Simulation summary

Compound & System & Functional & Remark & Shift on doping of the fourth-lowest level into which the valence band edge splits [eV] & Spectral weight of the fourth-lowest level into which the valence band edge splits [%] \\
\hline
Si$_{3}$Ge:In (P-4m2, [In] = 3.8×10²⁰ cm⁻³, 1.04% of Si sites) & ordered alloy, periodic array of neutral dopants, site beside 2 Si and 2 Ge, at the undoped r2SCAN lattice, site symmetry mm2, no spin-orbit coupling & LAK on r2SCAN geometries & not checked against measurements; another form is close in energy, and other methods may prefer it & 0.177 & 37 \\